{"formula": "antiperovskite Ca3PbO", "sg": "Pm-3m", "xc": "GGA-PBE", "enthalpy of formation [eV per atom]": -1.6}
{"formula": "zinc-blende GaAs", "sg": "F-43m", "case": "(110) surface, 6.0 Å film", "xc": "HSE06@PBE", "electron affinity (EA) [eV]": 4.5, "measured": "electron affinity = 4.07 eV (single crystal, (110) face, photoelectric threshold minus gap)"}
{"formula": "SnPbGe2", "sg": "P3m1", "case": "(11-20) face, 6.7 Å thin film", "xc": "PET-OMAD-S (machine-learned potential)", "surface energy [J m-2]": 0.6}
{"formula": "Pb3C2Ge", "sg": "P3m1", "case": "(11-20) face, 3.9 Å thin film", "xc": "GGA-PBEsol", "surface energy [J m-2]": 0.4}